Ga2S3Te2 (C2/m)
functional: MGGAC
remark: doubtful
harmonic mean of the directional hole effective masses: 0.288 mₑ

HfPRh (F-43m)
functional: r²SCAN
theoretical density: 9.944 g/cm³
⟨d_NN⟩: 2.568 angstrom
unit-cell edge length a: 5.931 angstrom
average of the 4 shortest interatomic distances from the P site: 2.568 angstrom

Hf2N2Se (P63/mmc)
functional: LDA
formation enthalpy: -1.9 eV/atom

ordered Zn1.5Cd0.5OS (C2), +2% biaxial strain in the (001) plane
functional: GW (G0W0 from HSE06)
computed E_g: 2.5 eV